[r²SCAN+D3(BJ)] monoclinic TaMo3S4Se4 [Pm, no. 6]: mean density of states in a window of roughly ±0.4 eV centred on EF = 0.283 states/eV per atom
[DFT-PBEsol] orthorhombic Sc7Te [Cmcm, no. 63], Se dopant on a Te site, 1 in 4 (remark: doubtful: it relaxed to a cell whose proportions differ from the given one's by over 8%): mean density of states in a window of roughly ±0.4 eV centred on EF = 1.317 states/eV per atom
[vdW-DF3-opt1] tetragonal Ru7CuAl6 [P4/mmm, no. 123], Cd dopant on an Al site (site 1 of 3), 16.7% Cd: mean density of states in a window of roughly ±0.4 eV centred on EF = 0.972 states/eV per atom
[DFT-PBEsol] La2PtGa [P21/m], neutral N interstitial, 32-atom cell: mean density of states in a window of roughly ±0.4 eV centred on EF = 0.940 states/eV per atom
[DFT-PBEsol] tetragonal SrScSb [P4/nmm, no. 129], Hf dopant on a Sc site, 1 in 8: mean density of states in a window of roughly ±0.4 eV centred on EF = 1.130 states/eV per atom
[vdW-DF3-opt1] Zr2Nb2C3 [R3m]: mean density of states in a window of roughly ±0.4 eV centred on EF = 0.498 states/eV per atom
[BEEF-vdW] Ca2Rh3Ni [R-3m], Co substituting for Ni, 1 in 4: mean density of states in a window of roughly ±0.4 eV centred on EF = 0.976 states/eV per atom, spin polarisation in the vicinity of the Fermi level = -9.45 %, M_tot per cell = 1.265 μ_B, largest atomic spin magnetic moment = 1.235 μ_B
[hybrid DFT (HSE06)] tetragonal SrAuZn2Sn [I4mm, no. 107], Ge dopant on a Sn site, 20% Ge: mean density of states in a window of roughly ±0.4 eV centred on EF = 0.292 states/eV per atom